First-principles data

When gaseous Pt(CO)2(NH3) (name: amminedicarbonylplatinum) is calculated with G0W0@ωB97X-D3(BJ)//ωB97X-D3(BJ) (remark: not checked against measurements), the E_B of occupied level 1 (numbered from the HOMO, degenerate levels grouped) is 8.3 eV, the E_B of occupied level 2 (numbered from the HOMO, degenerate levels grouped) is 8.7 eV, the E_B of occupied level 3 (numbered from the HOMO, degenerate levels grouped) is 9.0 eV, the E_B of occupied level 4 (numbered from the HOMO, degenerate levels grouped) is 9.7 eV, the E_B of occupied level 5 (numbered from the HOMO, degenerate levels grouped) is 13.5 eV and the E_B of occupied level 6 (numbered from the HOMO, degenerate levels grouped) is 14.8 eV.
When gaseous ZrFCl3 (name: trichlorofluorozirconium) is calculated with G0W0@ωB97X-D3(BJ)//ωB97X-D3(BJ) (remark: not checked against measurements), the E_B of occupied level 1 (numbered from the HOMO, degenerate levels grouped) is 12.2 eV, the E_B of occupied level 2 (numbered from the HOMO, degenerate levels grouped) is 12.5 eV, the E_B of occupied level 3 (numbered from the HOMO, degenerate levels grouped) is 13.0 eV, the E_B of occupied level 4 (numbered from the HOMO, degenerate levels grouped) is 13.7 eV, the E_B of occupied level 5 (numbered from the HOMO, degenerate levels grouped) is 15.9 eV and the E_B of occupied level 6 (numbered from the HOMO, degenerate levels grouped) is 16.2 eV.
When gaseous RuMeF (name: fluoro(methyl)ruthenium) is calculated with G0W0@ωB97X-D3(BJ)//ωB97X-D3(BJ) (remark: not checked against measurements), the E_B of occupied level 1 (numbered from the HOMO, degenerate levels grouped) is 9.1 eV, the E_B of occupied level 2 (numbered from the HOMO, degenerate levels grouped) is 9.6 eV, the E_B of occupied level 3 (numbered from the HOMO, degenerate levels grouped) is 10.3 eV, the E_B of occupied level 4 (numbered from the HOMO, degenerate levels grouped) is 10.8 eV, the E_B of occupied level 5 (numbered from the HOMO, degenerate levels grouped) is 11.2 eV and the E_B of occupied level 6 (numbered from the HOMO, degenerate levels grouped) is 11.6 eV.
When gaseous AuF (name: gold monofluoride) is calculated with G0W0@ωB97X-D3(BJ)//ωB97X-D3(BJ) (remark: not checked against measurements), the E_B of occupied level 1 (numbered from the HOMO, degenerate levels grouped) is 10.9 eV, the E_B of occupied level 2 (numbered from the HOMO, degenerate levels grouped) is 11.3 eV, the E_B of occupied level 3 (numbered from the HOMO, degenerate levels grouped) is 12.2 eV, the E_B of occupied level 4 (numbered from the HOMO, degenerate levels grouped) is 13.7 eV, the E_B of occupied level 5 (numbered from the HOMO, degenerate levels grouped) is 14.5 eV and the E_B of occupied level 6 (numbered from the HOMO, degenerate levels grouped) is 33.6 eV.
When gaseous In(OH)(Me-amd)2 (name: bis(N,N'-dimethylacetamidinato)(hydroxo)indium) is calculated with G0W0@ωB97X-D3(BJ)//ωB97X-D3(BJ), the E_B of occupied level 1 (numbered from the HOMO, degenerate levels grouped) is 7.8 eV.
We ran G0W0@ωB97X-D3(BJ)//ωB97X-D3(BJ) on gaseous SiH3(NHtBu) (name: (tert-butylamino)silane) and found that its E_B of occupied level 1 (numbered from the HOMO, degenerate levels grouped) is 9.1 eV, its E_B of occupied level 2 (numbered from the HOMO, degenerate levels grouped) is 11.8 eV, its E_B of occupied level 3 (numbered from the HOMO, degenerate levels grouped) is 12.2 eV, its E_B of occupied level 4 (numbered from the HOMO, degenerate levels grouped) is 12.5 eV, its E_B of occupied level 5 (numbered from the HOMO, degenerate levels grouped) is 12.9 eV and its E_B of occupied level 6 (numbered from the HOMO, degenerate levels grouped) is 13.3 eV.
When gaseous AuCl(CO) (name: carbonylchlorogold) is calculated with G0W0@ωB97X-D3(BJ)//ωB97X-D3(BJ) (remark: not checked against measurements), the E_B of occupied level 1 (numbered from the HOMO, degenerate levels grouped) is 10.5 eV, the E_B of occupied level 2 (numbered from the HOMO, degenerate levels grouped) is 11.1 eV, the E_B of occupied level 3 (numbered from the HOMO, degenerate levels grouped) is 12.5 eV, the E_B of occupied level 4 (numbered from the HOMO, degenerate levels grouped) is 12.8 eV, the E_B of occupied level 5 (numbered from the HOMO, degenerate levels grouped) is 13.5 eV and the E_B of occupied level 6 (numbered from the HOMO, degenerate levels grouped) is 18.0 eV.
We ran G0W0@ωB97X-D3(BJ)//ωB97X-D3(BJ) on gaseous NbF5(OMe2) (name: (dimethyl ether)pentafluoroniobium) (remark: not checked against measurements) and found that its E_B of occupied level 1 (numbered from the HOMO, degenerate levels grouped) is 12.2 eV, its E_B of occupied level 2 (numbered from the HOMO, degenerate levels grouped) is 14.0 eV, its E_B of occupied level 3 (numbered from the HOMO, degenerate levels grouped) is 14.1 eV, its E_B of occupied level 4 (numbered from the HOMO, degenerate levels grouped) is 14.5 eV, its E_B of occupied level 5 (numbered from the HOMO, degenerate levels grouped) is 14.6 eV and its E_B of occupied level 6 (numbered from the HOMO, degenerate levels grouped) is 14.7 eV.
We ran G0W0@ωB97X-D3(BJ)//ωB97X-D3(BJ) on gaseous TiCl3(StBu) (name: (tert-butanethiolato)trichlorotitanium) (remark: not checked against measurements) and found that its E_B of occupied level 1 (numbered from the HOMO, degenerate levels grouped) is 9.7 eV, its E_B of occupied level 2 (numbered from the HOMO, degenerate levels grouped) is 10.6 eV, its E_B of occupied level 3 (numbered from the HOMO, degenerate levels grouped) is 11.5 eV, its E_B of occupied level 4 (numbered from the HOMO, degenerate levels grouped) is 11.6 eV, its E_B of occupied level 5 (numbered from the HOMO, degenerate levels grouped) is 12.0 eV and its E_B of occupied level 6 (numbered from the HOMO, degenerate levels grouped) is 12.0 eV.
We ran G0W0@ωB97X-D3(BJ)//ωB97X-D3(BJ) on gaseous AlH3 (name: aluminium trihydride) and found that its E_B of occupied level 1 (numbered from the HOMO, degenerate levels grouped) is 11.6 eV.
We ran G0W0@ωB97X-D3(BJ)//ωB97X-D3(BJ) on gaseous Se(vinyl) (name: vinylselenium) (remark: not checked against measurements) and found that its E_B of occupied level 1 (numbered from the HOMO, degenerate levels grouped) is 8.7 eV, its E_B of occupied level 2 (numbered from the HOMO, degenerate levels grouped) is 9.1 eV, its E_B of occupied level 3 (numbered from the HOMO, degenerate levels grouped) is 9.5 eV, its E_B of occupied level 4 (numbered from the HOMO, degenerate levels grouped) is 11.2 eV, its E_B of occupied level 5 (numbered from the HOMO, degenerate levels grouped) is 12.0 eV and its E_B of occupied level 6 (numbered from the HOMO, degenerate levels grouped) is 12.3 eV.
We ran G0W0@ωB97X-D3(BJ)//ωB97X-D3(BJ) on gaseous Ir(CO) (name: carbonyliridium) (remark: not checked against measurements) and found that its E_B of occupied level 1 (numbered from the HOMO, degenerate levels grouped) is 8.2 eV, its E_B of occupied level 2 (numbered from the HOMO, degenerate levels grouped) is 8.8 eV, its E_B of occupied level 3 (numbered from the HOMO, degenerate levels grouped) is 9.0 eV, its E_B of occupied level 4 (numbered from the HOMO, degenerate levels grouped) is 9.2 eV, its E_B of occupied level 5 (numbered from the HOMO, degenerate levels grouped) is 9.7 eV and its E_B of occupied level 6 (numbered from the HOMO, degenerate levels grouped) is 10.2 eV.
When gaseous Ir(O)H (name: hydridooxoiridium) is calculated with G0W0@ωB97X-D3(BJ)//ωB97X-D3(BJ) (remark: not checked against measurements), the E_B of occupied level 1 (numbered from the HOMO, degenerate levels grouped) is 8.9 eV, the E_B of occupied level 2 (numbered from the HOMO, degenerate levels grouped) is 9.4 eV, the E_B of occupied level 3 (numbered from the HOMO, degenerate levels grouped) is 9.5 eV, the E_B of occupied level 4 (numbered from the HOMO, degenerate levels grouped) is 9.6 eV, the E_B of occupied level 5 (numbered from the HOMO, degenerate levels grouped) is 10.0 eV and the E_B of occupied level 6 (numbered from the HOMO, degenerate levels grouped) is 10.4 eV.
When gaseous RhCl(OH) (name: chloro(hydroxo)rhodium) is calculated with G0W0@ωB97X-D3(BJ)//ωB97X-D3(BJ) (remark: not checked against measurements), the E_B of occupied level 1 (numbered from the HOMO, degenerate levels grouped) is 9.9 eV, the E_B of occupied level 2 (numbered from the HOMO, degenerate levels grouped) is 10.2 eV, the E_B of occupied level 3 (numbered from the HOMO, degenerate levels grouped) is 10.4 eV, the E_B of occupied level 4 (numbered from the HOMO, degenerate levels grouped) is 10.8 eV, the E_B of occupied level 5 (numbered from the HOMO, degenerate levels grouped) is 11.3 eV and the E_B of occupied level 6 (numbered from the HOMO, degenerate levels grouped) is 11.5 eV.
When gaseous Zr(OEt)3 (name: triethoxozirconium) is calculated with G0W0@ωB97X-D3(BJ)//ωB97X-D3(BJ) (remark: not checked against measurements), the E_B of occupied level 1 (numbered from the HOMO, degenerate levels grouped) is 6.0 eV, the E_B of occupied level 2 (numbered from the HOMO, degenerate levels grouped) is 10.0 eV, the E_B of occupied level 3 (numbered from the HOMO, degenerate levels grouped) is 10.1 eV, the E_B of occupied level 4 (numbered from the HOMO, degenerate levels grouped) is 10.5 eV, the E_B of occupied level 5 (numbered from the HOMO, degenerate levels grouped) is 13.2 eV and the E_B of occupied level 6 (numbered from the HOMO, degenerate levels grouped) is 13.5 eV.
When gaseous WCl4(OH) (name: tetrachloro(hydroxo)tungsten) is calculated with G0W0@ωB97X-D3(BJ)//ωB97X-D3(BJ) (remark: not checked against measurements), the E_B of occupied level 1 (numbered from the HOMO, degenerate levels grouped) is 8.7 eV, the E_B of occupied level 2 (numbered from the HOMO, degenerate levels grouped) is 11.2 eV, the E_B of occupied level 3 (numbered from the HOMO, degenerate levels grouped) is 11.5 eV, the E_B of occupied level 4 (numbered from the HOMO, degenerate levels grouped) is 11.8 eV, the E_B of occupied level 5 (numbered from the HOMO, degenerate levels grouped) is 12.0 eV and the E_B of occupied level 6 (numbered from the HOMO, degenerate levels grouped) is 12.5 eV.